Crystal, Case, Method, Remark, Quadrupole coupling C_Q of ⁶⁷Zn [MHz]
amorphous InGaZnO4 of low density (4.75 g/cm³), "Zn atom (bonded to 4 O; 3.07 Å from the defect) at an O vacancy holding two H (charge 0; as two H on metals; the missing O was bonded to 1 In, 1 Ga and 1 Zn; nearest metals Ga at 2.0 Å, Zn at 2.2 Å, In at 2.2 Å, Ga at 3.0 Å and Zn at 3.7 Å)", LAK on r2SCAN geometries, such values missed their lab check; a learned potential made the glass, 29.0